- tetragonal NbCo2Al (P4/mmm), neutral Nb vacancy defect, 32-atom host supercell: GGA-PBEsol mean radial displacement of the defect's first coordination shell (positive outward) -0.108 Å, maximum atomic displacement in the host lattice 0.333 Å
- monoclinic Cd3SSe2 (Cm), neutral Se vacancy defect (site 3 of 4), 36-atom host supercell: r2SCAN meta-GGA mean radial displacement of the defect's first coordination shell (positive outward) -0.316 Å, maximum atomic displacement in the host lattice 0.716 Å
- clausthalite (PbSe), neutral Pb vacancy defect, 32-atom host supercell: GGA-PBE mean radial displacement of the defect's first coordination shell (positive outward) 0.048 Å, maximum atomic displacement in the host lattice 0.071 Å
- tetragonal InAlSb2 (P-4m2), neutral Al vacancy defect, 32-atom host supercell: DFT-LDA mean radial displacement of the defect's first coordination shell (positive outward) -0.372 Å, maximum atomic displacement in the host lattice 0.394 Å